Within r2SCAN+rVV10, CSe2 (space group Pa-3, #205) is found to have an energy difference ΔE with respect to the P42/mnm phase of -17.41 meV atom⁻¹.
Within RPA@r2SCAN, CO2 (space group P42/mnm, #136) (relaxed from P41212) is found to have an energy difference ΔE with respect to the P42/mnm phase of -0.04 meV atom⁻¹.